[r2SCAN] Ge1 Hf6 (Pbcm): density = 12.55 g/cm³, energy above competing phases = 150 meV/atom, cohesive energy = 6.17 eV/atom, states at Fermi level = 0.75 per eV per atom
[r2SCAN] Sr5GeP2 (C2/c): density = 3.69 g/cm³, energy above competing phases = -1 meV/atom, cohesive energy = 3.48 eV/atom
[r2SCAN+rVV10] Ga (R-3m), no spin: density = 5.41 g/cm³, cohesive energy = 2.96 eV/atom, states at Fermi level = 0.199 per eV per atom [experiment: Ga (alpha (A11), Cmce): density = 5.91 g/cm³; Ga (orthorhombic, Cmce): cohesive energy = 2.81 eV per atom]
[r2SCAN+rVV10] SrGe₂ (strontium digermanide) (P6₃/mmc): density = 4.94 g/cm³, energy above competing phases = 90 meV/atom, cohesive energy = 3.86 eV/atom, states at Fermi level = 0.21 per eV per atom
[r2SCAN] La1 O5 Sc1 Sr2 (C2/c): density = 5.22 g/cm³, energy above competing phases = 39 meV/atom, cohesive energy = 6.27 eV/atom
[r2SCAN] Cu1 In5 Sr1 (P4mm): density = 6.71 g/cm³, energy above competing phases = 13 meV/atom, cohesive energy = 2.83 eV/atom, states at Fermi level = 0.28 per eV per atom
[r2SCAN] Cr4 Pr1 Si4 Y1 (P4/mmm): density = 5.19 g/cm³, states at Fermi level = 0.427 per eV per atom
[r2SCAN] Sr3AuPO2 (P3m1): density = 5.73 g/cm³, energy above competing phases = 83 meV/atom, cohesive energy = 4.62 eV/atom, states at Fermi level = 0.05 per eV per atom
[r2SCAN] Sn1 V6 Zn1 (I4₁/amd): density = 6.88 g/cm³, energy above competing phases = 1 meV/atom, cohesive energy = 4.19 eV/atom
[r2SCAN] W4B (Pmmm): density = 17.48 g/cm³, energy above competing phases = 141 meV/atom, cohesive energy = 7.63 eV/atom, states at Fermi level = 0.35 per eV per atom
[r2SCAN] Pd8 Si1 (P4/mmm): density = 10.78 g/cm³, energy above competing phases = 7 meV/atom, cohesive energy = 4.43 eV/atom, states at Fermi level = 0.75 per eV per atom
[r2SCAN+rVV10] Ga2 O5 Se1 (Pbcm): density = 4.48 g/cm³, energy above competing phases = 88 meV/atom, cohesive energy = 4.42 eV/atom